First-principles data

DFT-r2SCAN predicts that the (010) surface plane of Nb2Te3 in C2/m (5.5-Å-thick slab) (remark: doubtful: it includes the strain energy of another functional's geometry) has a surface energy γ of 0.74 J m⁻².
r2SCAN+D3(BJ)+SOC predicts that the (110) surface of AgSn4Se5 in I4/m (13.0 Å film) (remark: doubtful: it includes the strain energy of another functional's geometry) has a surface energy γ of 0.42 J m⁻².
HSE12 gives the (0001) surface plane of Sr2Ca2Zn3 in R-3m (8.8-Å-thick slab) (remark: doubtful: it includes the strain energy of another functional's geometry) a surface energy γ of 0.25 J m⁻².
optB86b-vdW predicts that the (101) surface plane of YB2C2 in I4/mcm (12.7-Å-thick slab) (remark: doubtful: it includes the strain energy of another functional's geometry) has a surface energy γ of 1.94 J m⁻².
optB88-vdW predicts that the (010) surface plane of Fe2Pd6Cu in Fmmm (10.9-Å-thick slab) (remark: doubtful: it includes the strain energy of another functional's geometry) has a surface energy γ of 1.61 J m⁻².
DFT-PBEsol predicts that the (110) surface plane of CdTe in P42/mnm (8.4-Å-thick slab) has a surface energy γ of 0.82 J m⁻².
DFT-r2SCAN gives the (110) surface plane of NiCu2Zn3 in P4/mmm (7.5-Å-thick slab) a surface energy γ of 1.56 J m⁻².
When Cr (phase not stated) is measured, the mean surface energy is 2.3 J/m² (at melting point). DFT-PBEsol gives the (001) surface plane of delta-Cr (10.7-Å-thick slab) a surface energy γ of 3.83 J m⁻².